Q: What does scalar-relativistic MP2 give for an isolated pair of neutral Ca and As atoms (lowest electronic state found, classical scattering by the repulsive part of the potential, by centre-of-mass energy) (remark: not checked against measurements)?
A: The momentum-transport cross section for collisions at 100 eV is 3.93 Å², the momentum-transport cross section for collisions at 300 eV is 2.31 Å², the momentum-transport cross section for collisions at 1000 eV is 1.12 Å² and the momentum-transport cross section for collisions at 3000 eV is 0.557 Å².

Q: What does r²SCAN+rVV10 give for a surface Hf atom (bonded to 6 O, and to O of the adsorbate; 1.4 Å below the adsorbate-free surface's top heavy atom; one of 2 alike) beside reacted acetic acid (split into C2H3O2 (on Hf) and H (on O)) on bare monoclinic HfO2(-111) (coverage 0.76 per nm²) (remark: other products may be lower)?
A: The minimum bond distance r_min(Hf–O) is 2.06 Å, the max. Hf-O bond distance is 2.21 Å and the Hf(surface)-O(adsorbate) bond distance is 2.16 Å.

Task: estimate the r²SCAN-D4//PBE0-D3(BJ) result for the gas-phase reaction ZnH(NMe2) → Zn + HNMe2 (remark: not checked against measurements).
Answer: reaction enthalpy ΔHr at T = 298 K 15.4 kJ/mol

Task: estimate the r²SCAN+rVV10 result for tetrakis(dimethylamido)hafnium adsorbed on a full inhibitor layer of butylphosphonic acid (bound by BuPO3H2 → PC4H10O3* + ½ H2; 5.6 per nm²) on bare TiN(100) (1.78 nm² cell) (remark: not checked against measurements; its electronic state is in doubt).
Answer: adsorption energy for molecular (undissociated) adsorption, negative if favorable -0.56 eV

Q: What does PBEsol give for the band of the bend of OH bonded to two Al (the 3rd highest in wavenumber of 3 such; one mode per cell) at the reacting site after the step O-H* + SiMe3(NMe2) → O-SiMe3* + HNMe2 on OH-terminated α-Al₂O₃(0001) with 15.3 bridging OH nm⁻² (1.4 nm² per periodic cell) (remark: such values missed their lab check in r2SCAN+rVV10; the product may have lower forms; less sure, as it couples to atoms that were held)?
A: The harmonic frequency is 777 1/cm.

Task: estimate the rev-vdW-DF2//r²SCAN+rVV10 result for the etch step *NiF + *F → NiF2(g) (the Ni is an adatom, and takes F from the terrace) on NiAl(110) with 9.7 F per nm² on the terrace (0.92 nm² slab cell) (remark: not checked against measurements; other bonds change too; the open-shell product is less sure).
Answer: reaction energy with the separated products as the final state 3.16 eV and energy cost of releasing the gaseous product from its lowest adsorbed form found 3.14 eV

Task: estimate the r2SCAN result for interstitial oxygen in an m-HfO₂(010) stack contacted on both sides by Mo(110) electrodes (interface 1, 9.8 Å between the defect and the outermost electrode plane, in m-phase HfO₂, 9.4·10¹³ cm⁻²) (remark: one site in one model; the defect moves or rebonds away from this site).
Answer: defect charge state in electronic equilibrium with the electrode -2 e, change in the electrode's Bader electron count caused by the defect -0.51, net atomic charge of O from Bader analysis -1.32 e and d(O–Hf), shortest bond of the O atom 2.03 Å

Q: What does rev-vdW-DF2 give for the reaction CH3C(O)CHC(CH2)O* → CH3CCHC(CH2)O* + O* on Al/Co-terminated CoAl(110) (remark: the program warned about an electronic state)?
A: The dTS(C-O), breaking bond is 1.95 Å, the magnitude of the TS imaginary frequency with the slab atoms held fixed is 284 1/cm, the q_Bader(ads) at the TS is -2.69 e and the ZPE correction to the forward barrier is -0.09 eV.

Q: What does r2SCAN give for Si segregated at the Σ7 (321)[1̄11] symmetric tilt grain boundary in fcc Ir (most favorable segregation site, 1 solute per 0.83 nm²)?
A: The distance between the silicon solute and its closest iridium neighbor is 2.42 Å, the Bader partial charge of the Si impurity atom is 1.23 e and the atomic volume of the Si solute (Voronoi) is 13.8 Å^3.

Task: estimate the TASK result for interstitial H near the interface of Al2O3 on As-terminated In0.5Ga0.5As(001) (depth 1.6 Å in In₀.₅Ga₀.₅As from interface 2, bottom In₀.₅Ga₀.₅As(001) face (As-terminated) in contact with Al₂O₃, As coordination 1 at charge +1 and 1 at charge -1) (remark: one site in one model; a metastable level in HSE06; the same calculation in HSE06 missed its lab check).
Answer: thermodynamic charge-state transition energy (+1/0) from the valence band top of In₀.₅Ga₀.₅As 0.61 eV

Task: estimate the r²SCAN+rVV10 result for ClF₃/Si₀.₅Ge₀.₅(100)-p(2×2), bare surface, buckled dimers (coverage 0.82 per nm², reacted: split into Cl (on Ge) and 3 × F (on Si), 3 Cl-F bonds opened) (remark: this method missed its lab check; one random arrangement of the alloy).
Answer: energy of reactive adsorption from the gas phase, negative for exothermic adsorption -13.90 eV

Task: estimate the PBEsol on rescaled r²SCAN geometries result for an unsupported 1.17-nm-thick nanosheet with (010) faces, made of orthorhombic nickel monosilicide (Pnma) (thickness: 7 atomic layers, adsorbate: F (ordered, top side only), coverage: 3.5 atoms/nm²).
Answer: DOS at EF per conductor atom 0.324 states/(eV atom)

Q: What does RPBE//rev-vdW-DF2 give for the reaction Rh(hfac)(CO)2(g) + 7/2 O3(g) → Rh(s) + 5/2 CF2O(g) + 1/2 CO2(g) + 4 CO(g) + 7/2 O2(g) + HF(g) (hfac: hexafluoroacetylacetonate) (remark: this method missed its lab check, putting depositions too far uphill)?
A: The ΔEel for the reaction is -9.61 eV, the ΔG at 200 °C with each gas at 1 bar is -15.15 eV, the ΔG at 300 °C with each gas at 1 bar is -16.23 eV and the ΔG at 400 °C with each gas at 1 bar is -17.30 eV.

Task: estimate the B2GP-PLYP-D3(BJ)//ωB97X-D3(BJ) result for the gas-phase dissociative electron attachment e⁻ + SiCl2Br2 → SiCl2Br⁻ + Br (remark: not checked against measurements).
Answer: thermochemical threshold at 0 K 0.89 eV

Q: What does r2SCAN give for an O atom (bonded to 3 Ga; 2.38 Å from the defect) at interstitial H (charge -1; as a hydroxyl; nearest metals Ga at 2.4 Å, Ga at 2.4 Å, Ga at 2.8 Å, Ga at 3.0 Å and Ga at 3.3 Å) in Ga₂O₃ with an amorphous structure (remark: not checked against measurements; a learned potential made the glass; metals trap two of the electrons, and in HSE06 such forms are almost never as stable as charge +1; includes a lasting rearrangement of the glass; without the cell's charged background, about 0.2 eV higher per unit of positive charge; with the core hole its sign may differ)?
A: The initial-state chemical shift of the O 1s binding energy from its mean in the defect-free film is 0.16 eV and the ΔEB(O 1s, initial state) with respect to the same site in the defect-free cell is 0.07 eV.

Q: What does r2SCAN give for anti-CdI2-type silver subfluoride (structure optimized with r2SCAN)?
A: The average Fermi velocity is 11.0 ×10⁵ m/s.